{"formula": "an N vacancy near the interface of SiO2 on the polar faces of GaN", "case": "5.9 Å into the GaN from interface 2, the N face, (000-1), of GaN against SiO2, at a site bonded to 4 Ga", "xc": "TASK", "remark": "one site in one model; a metastable level in HSE06; not converged with the cell's size; an unsure charge correction; the same calculation in HSE06 missed its lab check", "trap energy E_T − E_V for the +3/+2 transition, with respect to the GaN valence band [eV]": 0.33}